First-principles data

compound; space group; method; result
Mg2 O5 S1; C2/m; r2SCAN; "avg. Bader charge (Mg) 1.77 e; avg. Bader charge (S) 4.12 e; avg. Bader charge (O) -1.53 e"
B1 Ba1 S4 Y1; P21/m; r2SCAN; "avg. Bader charge (Ba) 1.53 e; avg. Bader charge (Y) 2.05 e; avg. Bader charge (B) 1.60 e; avg. Bader charge (S) -1.29 e"
Pr6Fe13Bi; I4/mcm; r2SCAN; "avg. Bader charge (Pr) 1.05 e; avg. Bader charge (Fe) -0.34 e; avg. Bader charge (Bi) -1.84 e"
Ba-Pd-Ag-Ga compound Ba2Pd4AgGa3; P-4m2; r2SCAN; "avg. Bader charge (Ba) 1.28 e; avg. Bader charge (Pd) -0.75 e; avg. Bader charge (Ag) -0.18 e; avg. Bader charge (Ga) 0.20 e"
strontium silver silicide (SrAg3Si); P4/nmm; r2SCAN; "avg. Bader charge (Sr) 1.43 e; avg. Bader charge (Ag) -0.40 e; avg. Bader charge (Si) -0.24 e"
Bi4 Ge1 La5; I4/m; r2SCAN+rVV10; "avg. Bader charge (La) 1.53 e; avg. Bader charge (Ge) -1.70 e; avg. Bader charge (Bi) -1.49 e"
potassium terbium yttrium telluride (K2TbYTe4); P2/m; r2SCAN+rVV10; "avg. Bader charge (K) 0.79 e; avg. Bader charge (Tb) 1.79 e; avg. Bader charge (Y) 1.89 e; avg. Bader charge (Te) -1.32 e"
Na2Cd2PoO6; C2/m; r2SCAN; "avg. Bader charge (Na) 0.88 e; avg. Bader charge (Cd) 1.27 e; avg. Bader charge (Po) 2.91 e; avg. Bader charge (O) -1.20 e"
Zr5NbZn4; P4/mmm; r2SCAN; "avg. Bader charge (Zr) 1.01 e; avg. Bader charge (Nb) -0.76 e; avg. Bader charge (Zn) -1.08 e"
CuAu4Ga2; R-3m; r2SCAN; "avg. Bader charge (Cu) 0.35 e; avg. Bader charge (Au) -0.47 e; avg. Bader charge (Ga) 0.77 e"
As1 Ge1 Te2 Th4; P2/m; r2SCAN+rVV10; "avg. Bader charge (Th) 1.68 e; avg. Bader charge (Ge) -2.02 e; avg. Bader charge (As) -1.94 e; avg. Bader charge (Te) -1.38 e"
strontium zinc germanide (SrZnGe3); I4mm; r2SCAN; "avg. Bader charge (Sr) 1.42 e; avg. Bader charge (Zn) 0.03 e; avg. Bader charge (Ge) -0.48 e"